Computed values

compound	symmetry	functional	calculated band gap [eV]
LaO2	C2/m	CAM-B3LYP	8.6